First-principles data

monoclinic Gd2Si2O7 (P2_1/c) by BEEF-vdW => ρ_calc 5.86 g/cm^3, energy relative to the most stable decomposition products 29 meV per atom; vs experimental value: Gd2Si2O7 (phase not stated): density = 5.34 g/cm³
rhombohedral Pd3Te2 (R32) by revTPSS => ρ_calc 9.19 g/cm^3, Fermi-level density of states 0.33 per eV per atom; vs experimental value: Pd3Te2 (Rh3Te2 type, Cmcm): density = 9.87 g/cm³ (X-ray density, X-ray diffraction)
CrBe7Sn8Sb16 (I-4) by DFT-r2SCAN => ρ_calc 5.45 g/cm^3, energy relative to the most stable decomposition products 46 meV per atom, cohesive energy Ec 3.03 eV/atom, Fermi-level density of states 0.06 per eV per atom
hexagonal Zr6FeTe2 (P-62m) by DFT-r2SCAN => ρ_calc 7.42 g/cm^3, energy relative to the most stable decomposition products -7 meV per atom, cohesive energy Ec 5.36 eV/atom, Fermi-level density of states 0.58 per eV per atom